1. rhombohedral YOF, Na_Y: r2SCAN shortest Na–F bond length, q = 0 2.21 Å, sodium displacement from the lattice site in the 0 charge state 0.42 Å, shortest Na–F bond length, q = -1 2.29 Å, sodium displacement from the lattice site in the -1 charge state 0.24 Å